Calculated properties

Formula  Symmetry  System  Method  Remark  Result
Nb$_2$RuN  P$\bar{6}$m2  -  MS-PBEl  -  formation energy -0.38 eV per atom
Ca$_3$GaN$_3$  P4/mmm  -  PBEsol  -  volume 15.8 Å³ per atom
LiMgAuSe2  Pccm  -  r²SCAN  -  density 5.657 g/cm³; mean distance to the nearest neighbour 2.530 Å; lattice constant a 5.403 Å; lattice constant b 6.267 Å; lattice constant c 6.695 Å; mean distance from the Li site to its 12 nearest neighbours 3.222 Å
Ba$_2$Se$_3$S  P1  -  PBEsol  -  hole mass (harmonic mean over directions) 1.077 m_e; shear modulus (Hill average) 10.32 GPa; Young's modulus (Hill average) 28.33 GPa; Poisson's ratio (Hill average) 0.372; longitudinal speed of sound in a polycrystal 3.229 km/s; transverse speed of sound in a polycrystal 1.456 km/s
VHfWC3  P-3m1  -  r²SCAN+SOC  -  volume 10.5 Å³ per atom
hexagonal yttrium oxide  P$\bar{3}$m1  (0001) biaxial strain, ε = +1.6%  PBEsol  -  energy relative to the unstrained cell 5.908 meV/atom; mean in-plane stress, positive in tension 4.438 GPa
TeSe$_3$O$_{12}$  P2  -  r²SCAN  -  mean electronic relative permittivity 4.459; long-wavelength refractive index (mean over directions) 2.112
CsAgAu$_2$Se$_2$  C2/m  -  PBEsol  without LO-TO splitting  highest zone-center phonon 254 cm⁻¹